Computed values

crystal	case	theory	remark	result
clean (110) surface of RuAl	F atom (in F3Si; bonded to Si, and to Ru of the surface) of reacted SiF4 (split into F3Si (on Ru) and F (on Al and Ru)), areal coverage of 1.00 per square nanometer	r²SCAN ΔSCF on r²SCAN+rVV10 geometries	not checked against measurements; other products may be lower	F 1s CLS vs. Si-bonded F in gas-phase SiF<sub>4</sub> (WF of the adsorbate-free surface added) -4.59 eV; F 1s initial-state shift vs. Si-bound F in SiF<sub>4</sub>(g), adsorbate-free surface work function added -1.06 eV; F 1s BE shift due to final-state effects, referenced to F bound to Si in SiF<sub>4</sub> vapor (WF of the adsorbate-free surface added to the BE) -3.53 eV
alpha-aluminium oxide	interstitial Co (Co<sub>i</sub>), charge state +3	r2SCAN meta-GGA	-	q<sub>Bader</sub>(O) averaged over 6 atoms 1.9 Å from the defect center -1.49 e; q<sub>Bader</sub>(Al) averaged over 2 atoms 2.3 Å from the defect center 2.50 e; q<sub>Bader</sub>(Al) averaged over 6 atoms 2.8 Å from the defect center 2.51 e; q<sub>Bader</sub>(O) for one atom 3.3 Å from the defect center -1.67 e